PET-OMAD-S (machine-learned potential) run on Nb₄S₂Te₅Se, 2D sheet finished: energy of mixing from Nb2SSe3 and Nb2STe3 as such sheets = -4.907 meV/atom